{"compound": "ZrOsIrAl", "space_group": "F-43m, #216", "system": "on the lattice of TiOsIrAl", "method": "sX-LDA", "calculated direct gap E_g,dir [eV]": 0.464}
{"compound": "W8Hg", "space_group": "I4/mmm, #139", "system": "+1.2% uniaxial strain along [001]", "method": "HSE06", "density of electronic states g(E) within roughly 0.2 eV on either side of the Fermi level [states/eV per atom]": 0.560, "strain energy [meV/atom]": 2.484, "applied uniaxial stress (σ > 0 for tension) [GPa]": 4.109}
{"compound": "ZnTl2SnP4", "space_group": "I-42m, #121", "method": "PBEsol", "compression modulus [GPa]": 63}
{"compound": "CoNiGe2Si2", "space_group": "R-3m", "method": "PBEsol", "density of electronic states g(E) within roughly 0.2 eV on either side of the Fermi level [states/eV per atom]": 0.203, "modulus of rigidity (Hill average) [GPa]": 59.78, "VRH Young's modulus [GPa]": 158.7, "second-order elastic constant C11 [GPa]": 244.4, "second-order elastic constant C12 [GPa]": 111.2, "second-order elastic constant C13 [GPa]": 106.5}